First-principles data

Within r2SCAN+rVV10, the reaction Hf-O + NH3 → Hf-NH2 + H-O of one molecule with one Hf-O bond in amorphous La2Hf2O7 (at one 2.03 Å bond picked for a low transition state, with the attacked Hf bonded to 6 O, and the leaving O to 1 Hf and 3 La at angles of 87°, 95° and 96° to the bond, in the product) (remark: a learned potential made the glass; other bonds change too; the attacked bond doesn't fully break) is found to have a Bader charge of the attacked Hf of 2.60 e, a Bader charge of the leaving O of -1.29 e, a Bader charge of the molecule's N of -1.38 e and a Bader charge of the transferred H of 0.57 e.